DFT results

A lanthanum dopant on a nickel site in trigonal Ni2Al3 (P-3m1, No. 164) was studied in r2SCAN, where its μ(La) equals 0 Bohr magnetons, its defect relaxation volume equals 15.3 Å³, its minimum La-Ni distance equals 2.74 Å and its minimum La-Al distance equals 3.05 Å.